Computed values

| Crystal | Symmetry | Case | Functional | Remark | Result |
|---|---|---|---|---|---|
| orthorhombic BiLi$_2$Cs | #59 | - | LDA | doubtful: the gap is so narrow that the bands may be inverted | effective mass of electrons 0.11 m_0 |
| hexagonal Co$_2$Cr | #194 | - | GGA-PBEsol | - | mean atomic volume 10 Å³ per atom |
| Zn2SSe | P-4m2 | - | SG4 | - | structural energy difference relative to the P3m1 form -4.44 meV atom⁻¹ |
| trigonal Nb$_2$Ta$_3$HfC$_3$ | #156 | - | HSE | doubtful | DOS within ~0.2 eV of E$_F$ 0.363 states/eV per atom |
| rhombohedral ZnMgSe$_2$ | #160 | +1.5% equibiaxial strain in (0001) | PET-OMat-S (machine-learned potential) | - | Tr(κ$_L$)/3 at 300 K 9.585 W m-1 K-1; in-plane (⊥ c) lattice thermal conductivity at 300 K 9.880 W m-1 K-1; κ$_L$ along the c axis at 300 K 8.997 W m-1 K-1; directionally averaged lattice thermal conductivity at 300 K without isotope scattering 10.03 W m-1 K-1 |
| orthorhombic ZnPb$_2$SSe$_2$ | #44 | - | GGA-PBEsol | - | shear sound speed (polycrystalline) 1.442 km s⁻¹; Θ$_D$ (elastic) 162.2 K |
| Hf2TaVC4 | Cmmm | - | r²SCAN | - | formation energy per atom -0.8 eV per atom |
| hexagonal SnAlLa | #187 | - | LDA | - | DOS within ~0.2 eV of E$_F$ 0.181 states/eV per atom |
| cubic NbTi | #227 | - | RPA@r2SCAN | doubtful: it includes the strain energy of another functional's geometry | formation energy per atom 0.1 eV per atom |
| cubic Ag$_4$PdCa | #216 | -0.5% equibiaxial strain in (111) | SCAN+rVV10 | - | mean atomic volume 19 Å³ per atom |
| triclinic AlGa$_2$InSb$_3$As | #1 | - | MACE-MPA-0 (machine-learned potential) | - | mean atomic volume 30 Å³ per atom |
| β-MoB$_2$ | - | at 10 GPa | optB86b-vdW | - | DOS within ~0.2 eV of E$_F$ 0.306 states/eV per atom |
| majindeite (Mo$_3$Mg$_2$O$_8$) | - | - | r²SCAN | doubtful: the cells may differ in a second way, such as a distortion that only some of them made, so their differences needn't come from the stated change | formation energy per atom -2.4 eV per atom |
| tetragonal Ba$_2$H$_2$AtCl | #99 | - | SCAN+rVV10 | - | mean atomic volume 28 Å³ per atom |
| rhombohedral SnB$_2$TiS$_6$ | #148 | under biaxial strain of +1% in the (0001) plane, other dimensions fixed | GGA-PBEsol | - | strain-induced change in total energy 1.991 meV atom⁻¹; mean in-plane stress σ$_∥$ (positive = tensile) 1.607 GPa |
| cubic BiCu$_4$Ag$_4$Sb$_3$ | #215 | - | GGA-PBEsol | - | mean atomic volume 19 Å³ per atom |
| TaWTi | Amm2 | - | EAM (force field) | - | mean atomic volume 17 Å³ per atom |
| trigonal BiMg$_2$CaAs | #156 | - | r²SCAN | - | formation energy per atom -0.9 eV per atom |
| trigonal InB$_3$P$_3$As | #156 | - | HISS | doubtful: the cell is unstable against strain in DFT | single-crystal elastic constant C11 261.7 GPa; single-crystal elastic constant C12 69.60 GPa; single-crystal elastic constant C13 9.99 GPa; single-crystal elastic constant C33 88.92 GPa; single-crystal elastic constant C44 -23.33 GPa |
| Ge2Sn3Si2C | Amm2 | - | LDA | - | DOS within ~0.4 eV of E$_F$ 0.253 states/eV per atom; frequency of the highest optical mode at Γ in the computed cell 507.6 1/cm |
| monoclinic Ga$_3$InSb$_3$As | #6 | - | PBEsol+D3(BJ) | doubtful: it includes the strain energy of another functional's geometry | InGa$_3$Sb$_4$–InGa$_3$As$_4$ mixing energy (Pm endmembers as reference) -3.996 meV atom⁻¹ |
| tetragonal Co$_2$RuScC | #123 | under biaxial strain of +2% in the (001) plane, other dimensions fixed | PET-OMat-S (machine-learned potential) | - | strain-induced change in total energy 13.07 meV atom⁻¹; mean in-plane stress σ$_∥$ (positive = tensile) 8.321 GPa |
| tetragonal Hg$_2$GeSiAs$_4$ | #82 | - | r²SCAN | without LO-TO splitting | highest Γ-point phonon frequency 366 1/cm |
| In2Sb2S3Se3 | R3m | +2% biaxial strain in the (0001) plane, other dimensions held | HSE06+D3(BJ) | - | calculated band gap E$_g$ 1.3 eV |